Calculated properties

r2SCAN-D4//ωB97X-D3(BJ) gives gaseous CuBr (name: copper monobromide) an adiabatic electron affinity (AEA) of 1.58 eV.